First-principles data

In2SeS (Pm, No. 6) by r2SCAN+D3(BJ) -> average layer-to-layer distance 8.362 Å